Simulation summary

## InGaZnO₄ (amorphous), O atom (of those within 4 Å) whose 1s level changes most at an O vacancy (charge +2)
LAK with a full core hole on r²SCAN geometries results
remark: such values missed their lab check; a learned potential made the glass; some sites include a lasting rearrangement of the glass
mean O K-edge absorption onset over 71 sites (cross-section threshold 0.25 Mb, 1 eV broadening, calibrated to the measured ZnO peak): 531.80 eV
min E_onset of the O K edge (71 sites, σ_abs = 0.25 Mb, broadening 1 eV, aligned to exp. ZnO peak): 530.73 eV
highest O K-edge XAS onset energy among 71 sites (at a cross section of 0.25 Mb, broadened by 1 eV, aligned to the experimental ZnO peak): 532.83 eV
variability (1 SD) of the O K-edge absorption threshold across 71 sites: 0.45 eV
⟨E_onset⟩ of O K-edge XAS over the 5 sites bound to 2 In and 1 Ga (σ = 0.25 Mb, 1 eV smearing, energy scale set by the measured ZnO peak): 531.32 eV